Computed values

| Compound | Case | Theory | Remark | Result |
|---|---|---|---|---|
| suspended 4-cation-layer-thick membrane cut parallel to the (010) plane of polar orthorhombic HfO₂ (Pmn2_1) | indexing cell: 3.4 × 5.1 × 3.8 Å, adsorbates: none | PBEsol on r2SCAN+rVV10 geometries | not checked against measurements | specific surface energy (mean of both faces) 0.99 J m⁻²; E_rel (reference: bulk monoclinic P21/c) 513.1 meV per cation; polymorph energy of the bulk from which the slab was cut, measured from the monoclinic (P21/c) bulk 115.1 meV per cation; absolute vacuum-level difference between the two surfaces 0.00 eV |
| freestanding (100)-oriented ZrO₂ thin film 6 cation layers thick, cut from the ferroelectric orthorhombic Pca2_1 phase | polar axis [001], no adsorbates | PBEsol on r2SCAN+rVV10 geometries | not checked against measurements | specific surface energy (mean of both faces) 1.46 J m⁻²; E_rel (reference: bulk monoclinic P21/c) 442.3 meV per cation; polymorph energy of the bulk from which the slab was cut, measured from the monoclinic (P21/c) bulk 52.3 meV per cation; absolute vacuum-level difference between the two surfaces 0.00 eV |
| a free-standing (001) film of 6 cation layers cut from monoclinic (P21/c) Hf0.5Zr0.5O2 | Hf and Zr in alternate planes, with 4 H2O taken up on each face per 27 Å² cell | LDA on r2SCAN+rVV10 geometries | the same calculation in r2SCAN+rVV10 missed its lab check | specific surface energy (mean of both faces, relative to the crystal and free H2O at 0 K) -1.70 J m⁻²; adsorption energy per H₂O relative to the bare film (negative if favorable) -1.497 eV |